Computed values

CH3NCH/Ru(0001) by rev-vdW-DF2 (remark: this method missed its lab check) → reaction energy to form it from the gases CH4, NH3 and H2 1.23 eV